Simulation summary

HSE predicts that hexagonal ScPt<sub>2</sub>Al in P6<sub>3</sub>/mmc, #194 (in the unit cell of ScPt<sub>2</sub>Sn) has a theoretical energy band gap of 0.00 eV.
AM05 gives cubic Cs<sub>3</sub>SeO<sub>4</sub>H in P-43m, #215 (in the unit cell of Cs<sub>3</sub>SO<sub>4</sub>H) a theoretical energy band gap of 1.63 eV.
HSE06+D3(BJ) gives monoclinic As<sub>4</sub>Se<sub>3</sub>Te<sub>3</sub> in Cm, #8 ((100) biaxial strain, ε<sub>∥</sub> = -3%, ε<sub>⊥</sub> = 0) a theoretical energy band gap of 0.64 eV. Experimentally, unstrained As2Se1.5Te1.5 (alloy, amorphous) has an optical gap of 0.94 eV (optical absorption edge).
HSE12s+SOC predicts that rhombohedral NiRhAl<sub>2</sub> in R3m, #160 (in the unit cell of NiAgAl<sub>2</sub>) has a theoretical energy band gap of 0.00 eV.
CAM-B3LYP gives triclinic Ru<sub>3</sub>As<sub>7</sub>P<sub>5</sub> in P1, #1 a theoretical energy band gap of 4.20 eV.
N12-SX gives tetragonal Hf<sub>2</sub>SiAs<sub>3</sub> in P-4m2, #115 a theoretical energy band gap of 0.00 eV.
HISS gives tetragonal Mg<sub>4</sub>LaSi<sub>3</sub> in P4/mmm, #123 (in the unit cell of Mg<sub>4</sub>LaGa<sub>3</sub>) a theoretical energy band gap of 0.00 eV.
HSE predicts that NbRuSb half-Heusler ((001)-plane biaxial strain: -3.6%) has a theoretical energy band gap of 0.83 eV.
SCAN0 gives Ba2H2O2ClBr in P3m1 a theoretical energy band gap of 6.88 eV.
r²SCAN predicts that monoclinic LiO<sub>8</sub> in C2, #5 ((001)-plane biaxial strain: -0.8%) has a theoretical energy band gap of 0.00 eV.
HISS predicts that tetragonal Ti<sub>6</sub>Ni<sub>4</sub>InGa in I4/mmm, #139 has a theoretical energy band gap of 0.00 eV.
HSEsol+SOC predicts that hexagonal Ti<sub>5</sub>V in P-62m, #189 has a theoretical energy band gap of 0.00 eV.
HSE gives trigonal In<sub>6</sub>P<sub>3</sub>AsSb<sub>2</sub> in P3m1, #156 (uniaxially strained by -1.5% along [1-100], zero transverse strain) a theoretical energy band gap of 0.00 eV.
B3LYP predicts that MgPb3SnS5 in R3m has a theoretical energy band gap of 1.27 eV.
rev-vdW-DF2 gives CuNbO3 in C2/m a theoretical energy band gap of 1.04 eV. As measured, it has a band gap of 2.0 eV (monoclinic).
r²SCAN predicts that tetragonal AuLi<sub>4</sub> in I4/mmm, #139 (in the unit cell of AuMg<sub>4</sub>) has a theoretical energy band gap of 0.00 eV.